Formula & Space group & System & Method & Remark & Mean electron effective mass [electron masses] \\
\hline
WMoS3Se & - & 2D form, -1% uniaxial strain in its plane, at right angles to a shortest lattice vector & WC & - & 0.42 \\
PtC2O4 & P2_1/c & - & LDA & doubtful & 1.56 \\
C26H16O2 & P2_1/c & +3% biaxial strain in the (010) plane, other dimensions held & rVV10 & - & 1.85 \\
strontium dioxide & I4/mmm & at 3 GPa & r²SCAN & - & 0.58 \\
YAgSe2 & P-42_1m & - & MS-B86bl & - & 0.35 \\
dreyerite (bismuth orthovanadate) & - & - & MS0 & - & 1.33 \\
Mg3Hg4STe6 & R3m & - & r²SCAN & - & 0.06 \\
MgCd6ZnS8 & P-42m & - & r²SCAN & - & 0.18 \\